Calculated properties

slab model of the tetragonal Hf0.5Zr0.5O2 (112) surface (P42/nmc, free-standing, 8 cation layers), hkl relative to a 3.6 Å × 3.6 Å × 5.2 Å cell, alternating Hf and Zr cation planes, each surface covered with 1 NH3 per 37 Å² cell by one-shot HSE06 on r2SCAN+rVV10 orbitals and geometries (remark: this method missed its lab check; it may have no barrier to the lower form; sensitive to the arrangement of H; only metastable; the k-mesh can miss a band edge) -> ionisation energy (from the bulk band edge, face with the higher vacuum level) 8.09 eV, ionisation energy (from the bulk band edge, face with the lower vacuum level) 7.96 eV